| Crystal | Space group | Case | Theory | Remark | Result |
|---|---|---|---|---|---|
| dissociative attachment process e + CHClI₂ → I + CHClI⁻ in the gas phase | - | - | B2GP-PLYP-D3(BJ)//ωB97X-D3(BJ) | not checked against measurements | thermodynamic threshold (T = 0 K) 0.30 eV |
| fluorinated α-Al2O3(0001), with 5.1 terminal F and 5.1 bridging F per nm² | - | - | r2SCAN ΔSCF on r2SCAN+rVV10 geometries | its lab check passed, but had no case like this; its calibration, in a metal, may not carry over | BE(Al 2p3/2) relative to E_vac for interior atoms ~6 Å beneath the surface (single-line experimental calibration) 82.73 eV |
| gas-phase dissociative ionization e⁻ + SnMe3(tBu) → SnMe2(tBu) + CH3⁺ + 2 e⁻ | - | - | PBE0-D3(BJ)//ωB97X-D3(BJ) | not checked against measurements | thermodynamic threshold (T = 0 K) 12.86 eV |
| gas-phase reaction Fe(MeCp)2 → Fe(MeCp) + MeCp | - | - | a collision-limit estimate on CCSD(T)//PBE0-D3(BJ) | not checked against measurements; a ground state's spin is unsure; a large T1 diagnostic | upper bound on log10(k∞/s⁻¹) at 200 °C -31.6; upper bound on log10(k∞/s⁻¹) at 300 °C -22.1; upper bound on log10(k∞/s⁻¹) at 400 °C -15.5 |
| O on S's site in free-standing monolayer 1T-SnS2 | - | - | rev-vdW-DF2 | not checked against measurements | formation energy for q = 0, chemical potentials from O₂ gas and α-S -1.48 eV |
| aqueous cleavage of the Si-O bond of Si(OH)-O at a corner of the prism Si6O9, on the edge between its two triangles, whose other corners bear H (a cluster model of SiO2) by H3PO4 | - | 3 added explicit waters, c(etchant) = 1 mol/L, along the associative path | ωB97M-V/C-PCM//B3LYP-D4 | this method missed its lab check | Gibbs free energy barrier at 25 °C (largest rise from the reactants or any preceding minimum) 86.0 kJ/mol; log10 of the Eyring rate constant per bond (s⁻¹) at 25 °C and 1 M etchant -2.3 |
| surface fragment Al(Me-amd)(C₂H₅) on the Al/Ir-terminated (110) face of IrAl | - | Me-amd: N,N'-dimethylacetamidinate | rev-vdW-DF2 | - | shortest Al-Ir distance (adsorbate Al, surface Ir) 2.48 Å; shortest Al_ads–Al_surf distance 2.71 Å; shortest N-Al distance (adsorbate N, surface Al) 2.05 Å; shortest N-Ir distance (adsorbate N, surface Ir) 2.17 Å; internal Al-C bond length of the adsorbate 1.99 Å; longest C-C bond length in the adsorbate 1.53 Å |
| a Si dangling bond (backed by three Si) near the interface of HfSiO4 on Si(001) | - | 0.5 Å into the Si from interface 2, the lower (001) face of Si against HfSiO4, total charge 0, reaction: Si• + H2 → Si-H + H | DFT (r2SCAN) | one path at one site in one model; the released atom ends up bonded, not free; an end point may not be fully relaxed; the same calculation in HSE06 missed its lab check | EIS − E(DB⁰) − E(H₂, gas) 0.08 eV; ΔE_rxn (separated reactants → separated products) 1.20 eV |
| (2×2)-O/Ru(0001) (0.25 ML, hcp hollow) | - | C atom (bonded to 3 H and N; one of 10 alike) of intact adsorbed Ta(NMe2)5, surface coverage 0.99 nm⁻² | r2SCAN on r2SCAN+rVV10 geometries | the hole is probably overscreened in this small cell | Bader charge of C with the core hole (hole charge included) -0.74 e; adsorbate Bader electron gain in the core-hole state (overstates charge transfer) 0.43 |
| tetragonal Nb₄N₅ | No. 87 | at the r2SCAN equilibrium geometry | DFT-PBEsol | - | a-axis ρ₀λ figure of merit in the constant-mean-free-path approximation 31.9 ×10⁻¹⁶ Ω m²; product of bulk resistivity and electron mean free path for current along c, with constant mean free path 7.07 ×10⁻¹⁶ Ω m²; ρλ (constant λ, from direction-averaged σ) 14.7 ×10⁻¹⁶ Ω m² |
| gaseous GeMe3(OAc) | - | - | PBE0-D3(BJ) | - | dipole moment 1.98 D; HOMO level -7.60 eV; theoretical HOMO/LUMO gap, ΔEH-L 7.30 eV; E_ZPE 424.7 kJ/mol; S⦵(298 K) 459 J/(mol K); strongest infrared absorption peak, harmonic wavenumber 1322 cm⁻¹ |
| monoclinic As₂Se₃ | No. 14 | Mg interstitial | DD-RSH-CAM | not converged with the cell's size; a lower state may be missing; this method missed its lab check | transition level ε(0/2+) measured from the VBM 1.55 eV; transition level ε(0/2+) measured down from the CBM 0.64 eV |
| β-Si₃N₄(10-10) after 4.5 exchange reactions per nm² on the bare surface, each replacing 2 N with 3 O | - | surface unit cell of 1.32 nm² | r2SCAN+rVV10 | a rebuilt layer, which a real surface needn't reach; from a provisional projection; the slab may be too thin | average ICOHP between added O and its bonded Si neighbors (2 in all, at least one more than 0.6 Å above it) -8.92 eV; mean O–Si bond index ICOBI for added O located more than 0.6 Å below the topmost of its 2 bonded Si 0.74 |
| amorphous InGaZnO4 | - | In atom (bonded to 5 O; 3.13 Å from the defect) at an O vacancy holding one H (charge +1; as H on metal; the missing O was bonded to 3 In; nearest metals In at 2.0 Å, In at 2.1 Å, In at 2.3 Å, Zn at 3.1 Å and In at 3.1 Å) | DFT (r2SCAN) | not checked against measurements; a learned potential made the glass; without the cell's charged background, about 0.2 eV higher per unit of positive charge; with the core hole its sign may differ | initial-state In 1s core-level binding energy shift relative to the In average in the defect-free film -0.22 eV; initial-state In 1s core-level shift (CLS) from the same atom's binding energy in the pristine structure -0.05 eV |
| Y3Cu4Si4 | Immm | r2SCAN structure, axes a < b < c | HSE06 + Boltzmann transport with a constant relaxation time | the same calculation in r2SCAN missed its lab check on Hall coefficients for a constant mean free path; so anisotropic that a polycrystal's value can lie far from the mean | ordinary RH (B ∥ a, B → 0, 295 K) 4.46 ×10⁻¹⁰ m³/C; ordinary Hall effect (OHE) coefficient in a weak b-axis magnetic field at 295 K (negative for electrons) 1.62 ×10⁻¹⁰ m³/C; initial slope dρ_H/dB of the ordinary Hall resistivity at 295 K for B ∥ c (negative if electron-like) 9.50 ×10⁻¹⁰ m³/C; ordinary Hall coefficient R0 in the weak-field limit at 295 K, averaged over directions (negative for electron-like carriers) 5.19 ×10⁻¹⁰ m³/C |
| CH3N(CH3)CH2CH2NCH2 adsorbed on Ni/Si-terminated NiSi(111) | - | - | r2SCAN+rVV10//rev-vdW-DF2 | the same calculation in rev-vdW-DF2 missed its lab check | adsorption energy ΔE_ads (exothermic negative) -3.23 eV; ΔE_form with CH₄, NH₃ and H₂ gases as the energy reference 3.75 eV |
| diamond-cubic Ge | No. 227 | Fe interstitial | DD-RSH-CAM | a lower state may be missing; a further charge may be stable; this method missed its lab check | lowest value of q among the stable charge states 0.00 e |
| hexagonal TaB₂ | No. 191 | Cu interstitial | PBEsol on r2SCAN geometries | not checked against measurements; it pushes an atom of B off its site | solution energy of Cu relative to bulk Cu 6.01 eV |
| alpha-quartz SiO₂ | - | Au interstitial, spin magnetic moments of 1 and 0 μB in charge states 0 and -1, respectively, metastable in charge state -1 | DFT (r2SCAN) | one charge is never the lowest (negative U); such values missed their lab check | free-to-bound emission linewidth at 0 K (electron capture in charge state 0) 0.64 eV; luminescence band width at 0 K for capture of a hole by the defect with charge -1 0.60 eV |
| gaseous Nb(NtBu)(NEt2)3 | - | name: (tert-butylimido)tris(diethylamido)niobium (TBTDEN) | ωB97M-V//ωB97X-D3(BJ) | - | proportion of Nb 4d character in the extra electron's orbital in the optimised anion structure 76 %; proportion of N 2p character in the extra electron's orbital in the optimised anion structure 9 %; root-mean-square orbital radius r_rms of the excess electron (relaxed anion) 1.7 Å |
| gaseous Co(C2Me2)(CO)(NO)⁺ | - | doublet, cation of: (2-butyne)(carbonyl)(nitrosyl)cobalt | ωB97X-D3(BJ) | - | Hirshfeld spin on the bound CO 0.00; Hirshfeld spin population on the nitrosyl ligand -0.91 |
| initially bare m-HfO₂(-111) after substitution of 3.1 O/nm² by 2 Cl per O removed | - | reaction O(surface) + Cl2(g) → 2 Cl(surface) + 1/2 O2(g), surface unit cell of 1.31 nm² | rev-vdW-DF2//r2SCAN+rVV10 | not checked against measurements | average ΔE of reaction over the coverage range from zero to the present coverage -0.83 eV |
| TS geometry for migration of atomic oxygen into the Al₃Ti(110) surface terminated by Al | - | oxygen coverage 1.4 nm⁻², connecting the most favorable sites at most 2.15 Å and 2.15–5 Å beneath the surface | rev-vdW-DF2 | - | largest atomic displacement in the host lattice 0.28 Å; host-lattice strain energy 0.65 eV |
| electron ionization of gaseous MoF with loss of a neutral fluorine atom to leave Mo⁺ + 2e⁻ | - | - | CCSD(T)//ωB97X-D3(BJ) | not checked against measurements | thermodynamic threshold (T = 0 K) 11.85 eV |